Computed values

## HfO2 (Pca21), interstitial As
r2SCAN meta-GGA results
remark: the guest may have taken a host atom's site
closest arsenic–hafnium distance, charge state -3: 2.47 angstrom